DFT results

Crystal; Space group; System; Method; Remark; Result
trigonal CdZnO2; P3m1, no. 156; Mg_{Zn}, 11.1% Mg-doped; r2SCAN; -; "unit-cell parameter a 3.390 Å; unit cell dimension c 5.648 Å; relative change in volume per atom -0.019 %"
tetragonal LaRu2Al2B; P4/mmm, no. 123; -; rSCAN; -; density of states N(E) averaged over approximately E_F ± 0.4 eV 0.378 states/eV per atom
4H-SiC; P6_3mc, no. 186; (10-10)-oriented surface, 5.4-Å-thick slab passivated with hydrogen; LDA; doubtful: it includes the strain energy of another functional's geometry; γ (relative to bulk and molecular H2) -0.306 J m⁻²
Nb; -; Ti_{Nb}, 1 in every 32 substituted; PBE; -; substitutional energy 0.06 eV
NbV; Cmmm; (010) surface, 13.9 Å film; PBE; -; density of states N(E) averaged over approximately E_F ± 0.2 eV 1.445 states/eV per atom
orthorhombic Ga2AlSb3; Imm2, no. 44; (100)-oriented surface, thickness t = 8.7 Å; PBEsol; -; surface energy 0.58 J m⁻²
rhombohedral KLuS2; R-3m, no. 166; V_{K}×, 28-atom supercell, elemental reference states; MACE-MPA-0 (machine-learned potential); -; formation energy E_f 2.33 eV
trigonal ScGaN2; P3m1, no. 156; (11-20)-oriented surface, thickness t = 6.8 Å; PBE; -; surface energy 1.30 J m⁻²
Heusler TiCo2Sn; -; -; PBEsol; doubtful; density of states N(E) averaged over approximately E_F ± 0.2 eV 0.412 states/eV per atom
tetragonal Lu2Si4TaNbO16; P-4m2, no. 115; V_{O}× (site 1 of 4), supercell size: 24 atoms; rSCAN; -; "calculated maximum gap around the Fermi energy 1.294 eV; calculated electronic gap between occupied and empty levels 1.147 eV"
hexagonal TaMoO4; P-6m2, no. 187; -; r2SCAN+rVV10; doubtful; density of states N(E) averaged over approximately E_F ± 0.4 eV 0.339 states/eV per atom
monoclinic PbSn2O3; P2_1/m, no. 11; (010)-oriented surface, thickness t = 3.9 Å; HSE06@PBE; -; calculated energy band gap 2.29 eV